Computed values

Calculations on half-Heusler PtScSb with HSE06 yield a computed smallest direct gap of 1.30 eV.